Simulation summary

| Compound | Symmetry | System | Method | Remark | Isotropic ¹⁷O hyperfine constant A_iso [MHz] | Electron–nuclear dipolar coupling constant T for ¹⁷O (A∥ = A_iso + 2T) [MHz] | ¹⁷O quadrupole coupling constant [MHz] | EFG asymmetry (Vxx − Vyy)/Vzz | Voronoi spin population of the atom [electrons] | net s-electron spin within the atom's projector augmented-wave sphere [electrons] |
|---|---|---|---|---|---|---|---|---|---|---|
| wurtzite ZnO | P63mc | Ag on Zn's site next to a vacancy of Zn, charge +1, spin 1, about C1 symmetry, nucleus: O with 3 Zn at 2.02 to 2.03 Å, 3.65 Å from the atom with the most spin | HSE06 | the ground state is unsure | -25.8 | -61.9 | -13.1 | 0.02 | 0.845 | 0.013 |